According to DFT-r2SCAN, an O atom (bonded to 1 In, 1 Ga and 1 Zn; 2.78 Å from the defect) at interstitial H (charge -1; as H on metal; nearest metals Ga at 1.8 Å, In at 1.9 Å, Ga at 2.8 Å, Ga at 3.0 Å and Zn at 3.2 Å) in amorphous In-Ga-Zn oxide (In:Ga:Zn = 1:4:1) (remark: not checked against measurements; a learned potential made the glass; usually not the lowest form at this charge; without the cell's charged background, about 0.2 eV higher per unit of positive charge; with the core hole its sign may differ) has a ΔEB(O 1s, initial state) with respect to the pristine-film O average of -0.34 eV and an O 1s binding energy shift in the initial-state approximation, relative to the same atom without the defect of 0.08 eV.

According to DFT-HSE06, a Ge dangling bond (backed by two Ge and one O) with added O near the interface of GeO2 on Ge(001) (0.8 Å into the Ge from interface 1) (remark: one site in one model; the passivant also bonds to other atoms) has a total spin moment in charge state 0 of 1 Bohr magnetons, an O–Ge bond length, the shortest bond of the O atom, in charge state 0 of 1.741 angstrom, an atomic charge of O in the intrinsic atomic orbital basis, charge state 0 of -0.80 e and a max. Hirshfeld spin per atom (Ge, q = 0) of 0.45 Bohr magnetons.